hybrid DFT (HSE06) gives Ba₂CuSi₂O₇ (P4̄2₁m, No. 113) a maximum spin magnetic moment on a single atom of 0.783 μB.
hybrid DFT (HSE06) gives CsCaBi (P4/nmm, No. 129) (pressure: 3 GPa) a cell volume per atom of 40.1 Å³ per atom.
DFT (r2SCAN) gives HfTa2NiSi4 (Pmm2) (at 3 GPa) a cell volume per atom of 14.8 Å³ per atom.
DFT-PBEsol predicts that Ca₂Bi₂O₇ (C2/m, No. 12) has a median optical transition energy of 4.433 eV.
DFT-PBEsol gives Co3Ni5 (I-4m2) (on the lattice of Rh3Ni5) a K0 of 128 GPa.
DFT-PBEsol gives ScNi₄Li (F4̄3m, No. 216) (same cell size and shape as ScNi₄Cu) a ⟨dNN⟩ of 2.471 Å and a mean bond length between the Li site and its 16 nearest neighbours of 2.775 Å.
DFT (LDA) predicts that ScPdNiGa (F4̄3m, No. 216) has a calculated energy band gap of 0.00 eV.
DFT-PBEsol gives WMo₄Si₃ (I4/mcm, No. 140) (+1.5% [100]/[001] shear strain) a reflectivity R(λ = 589 nm) of 49.26 %, a n(589 nm) of 3.625, an extinction coefficient at 589 nm of 2.680, a n(193 nm) of 2.335 and an extinction coefficient at 193 nm of 2.098.